{"formula": "Rb₄LiPu₃O₁₂", "sg": "Fmm2", "xc": "DFT-r2SCAN", "total magnetic moment per atom [μB/atom]": 0.0}
{"formula": "V₅Se₈", "sg": "C2/m", "xc": "DFT-r2SCAN", "total magnetic moment per atom [μB/atom]": 0.7}
{"formula": "Ti₃Ta₂Nb₂", "sg": "C2/m", "xc": "DFT-r2SCAN", "total magnetic moment per atom [μB/atom]": 0.0}
{"formula": "FeV2S4", "sg": "C2/m", "xc": "DFT-r2SCAN", "total magnetic moment per atom [μB/atom]": 0.0}
{"formula": "C₂H₉ClFeN₃O₃S", "sg": "P1̄", "xc": "r2SCAN+rVV10", "total magnetic moment per atom [μB/atom]": 0.0}
{"formula": "Cr3NbS8", "sg": "R-3m", "xc": "DFT-r2SCAN", "total magnetic moment per atom [μB/atom]": 0.6}
{"formula": "Cs₂Ag₂UTe₄", "sg": "C2/m", "xc": "r2SCAN+rVV10", "total magnetic moment per atom [μB/atom]": 0.2}
{"formula": "La6In2Al", "sg": "P-62m", "xc": "DFT-r2SCAN", "total magnetic moment per atom [μB/atom]": 0.3}
{"formula": "BiIrO₄", "sg": "C2/c", "xc": "DFT-r2SCAN", "total magnetic moment per atom [μB/atom]": 0.0}
{"formula": "MgZr₄Co₅", "sg": "P4/mmm", "xc": "DFT-r2SCAN", "total magnetic moment per atom [μB/atom]": 0.3}
{"formula": "manganese niobate (MnNb₂O₆)", "sg": "C2/m", "xc": "r2SCAN+U", "total magnetic moment per atom [μB/atom]": 0.0}
{"formula": "AgCu2F8", "sg": "I222", "xc": "DFT-r2SCAN", "total magnetic moment per atom [μB/atom]": 0.1}
{"formula": "TaFe₅Pt₆", "sg": "Cmmm", "xc": "DFT-r2SCAN", "total magnetic moment per atom [μB/atom]": 1.4}
{"formula": "Mn2Fe2Ni2GaAl", "sg": "P-4m2", "xc": "DFT-r2SCAN", "total magnetic moment per atom [μB/atom]": 0.8}
{"formula": "Ba₂V₂O₅", "sg": "P4/mmm", "xc": "r2SCAN+U", "total magnetic moment per atom [μB/atom]": 0.0}
{"formula": "Fe3Co7", "sg": "C2/m", "xc": "DFT-r2SCAN", "total magnetic moment per atom [μB/atom]": 2.2}
{"formula": "delafossite EuCuO₂", "xc": "DFT-r2SCAN", "total magnetic moment per atom [μB/atom]": 1.5}
{"formula": "W₃MnB₃", "sg": "Cmcm", "xc": "DFT-r2SCAN", "total magnetic moment per atom [μB/atom]": 0.3}
{"formula": "Sc₄Co₂RuSn", "sg": "R3̄m", "xc": "DFT-r2SCAN", "total magnetic moment per atom [μB/atom]": 0.0}
{"formula": "Rb₄LiAg₃F₁₂", "sg": "Im3̄m", "xc": "DFT-r2SCAN", "total magnetic moment per atom [μB/atom]": 0.0}
{"formula": "Sc6SiTe2", "sg": "Pnma", "xc": "DFT-r2SCAN", "total magnetic moment per atom [μB/atom]": 0.0}
{"formula": "FrCrF₆", "sg": "C2/m", "xc": "r2SCAN+U", "total magnetic moment per atom [μB/atom]": 0.1}
{"formula": "Ta6MnFe", "sg": "I4/mmm", "xc": "DFT-r2SCAN", "total magnetic moment per atom [μB/atom]": 0.0}
{"formula": "La₂NiGe₂", "sg": "C2/m", "xc": "DFT-r2SCAN", "total magnetic moment per atom [μB/atom]": 0.1}